DFT results

With r2SCAN+U, we obtain for Pb2WO5 (C2/m) a bulk modulus of 35 GPa.
With r²SCAN, we obtain for the (01-11) surface of Mo2Zn9Ga3 (P-3m1) a surface energy of 1.25 J/m².
With a fit to the RPA's screening (on r2SCAN's bands), we obtain for 14H-SiC (P3m1) an inverse range of the screening of 1.42 Å⁻¹.
With HSE, we obtain for ZnSiO3 (zinc metasilicate) (Ibam) a net moment of 0.00 μB per atom.